DFT results

PdV4P5 in P6_3/mmc, hexagonal | r2SCAN | shear modulus 89.9 GPa | Young's modulus 220 GPa
SrS2 in I4/mcm, tetragonal | r2SCAN+rVV10 | shear modulus 33 GPa | Young's modulus 83 GPa
C15 ZrCo2 in Fd-3m | PBE | shear modulus 76.2 GPa | Young's modulus 197 GPa
BeCaGe in P4/nmm, tetragonal | r2SCAN | shear modulus 48.3 GPa | Young's modulus 115 GPa
Cr2TiH6 in Immm, orthorhombic | r2SCAN | shear modulus 63 GPa | Young's modulus 155 GPa
Hf6Al2O in I4/mmm | r2SCAN | shear modulus 44 GPa | Young's modulus 118 GPa
Ti3BC in R-3m | r2SCAN | shear modulus 60 GPa | Young's modulus 160 GPa
Be5Os in F-43m, cubic | r2SCAN | shear modulus 85 GPa | Young's modulus 220 GPa
GaAuMg in Pnma, orthorhombic | r2SCAN | shear modulus 26.1 GPa | Young's modulus 71 GPa
Pt2CuZn in P4/mmm | r2SCAN | shear modulus 65.9 GPa | Young's modulus 178 GPa
WNiBa2O6 in Fm-3m, cubic | r2SCAN+U | shear modulus 77 GPa | Young's modulus 196 GPa
Mn11SiO24 in Pmmm, orthorhombic | r2SCAN+U | shear modulus 126.8 GPa | Young's modulus 326 GPa
Ni3Gd in R-3m, rhombohedral | r2SCAN | shear modulus 58.4 GPa | Young's modulus 154 GPa
TaCsOF4 in P4/m, tetragonal | r2SCAN+rVV10 | shear modulus 22 GPa | Young's modulus 55 GPa
GaTaTiC in P6_3mc, hexagonal | r2SCAN | shear modulus 102 GPa | Young's modulus 256 GPa
HgCsAs in P6_3/mmc, hexagonal | r2SCAN+rVV10 | shear modulus 17 GPa | Young's modulus 44 GPa
HgTl2Te2 in P2_1/c, monoclinic | r2SCAN+rVV10 | shear modulus 7 GPa | Young's modulus 18 GPa
TiBe2Si2 in P4/mmm | r2SCAN | shear modulus 22 GPa | Young's modulus 63 GPa
Zn3Ru3Lu2 in R-3m, rhombohedral | r2SCAN | shear modulus 37 GPa | Young's modulus 102 GPa
Nd4As3H3 in I-43d, cubic | r2SCAN+rVV10 | shear modulus 38.9 GPa | Young's modulus 99.5 GPa
VMo3H4 in P63/mmc, no spin | r2SCAN | shear modulus 88 GPa | Young's modulus 236 GPa
Al8Mo3 in C2/m, monoclinic | r2SCAN | shear modulus 116 GPa | Young's modulus 278 GPa
Ba2ZnF6 in I4/mmm | r2SCAN | shear modulus 30 GPa | Young's modulus 79 GPa
BaMgF4 in Cmc21 | r2SCAN+rVV10 | shear modulus 36 GPa | Young's modulus 90 GPa; vs expt.: shear modulus 33.18 GPa (orthorhombic, 293 K, Hill average of single-crystal constants, ultrasonic pulse)